Al2Ga4P3Sb3 (#8), In_{Al} center (next to 2 P and 2 Sb), 1 out of 6 by vdW-DF-cx (remark: doubtful: it includes the strain energy of another functional's geometry) => substitution energy 0.42 eV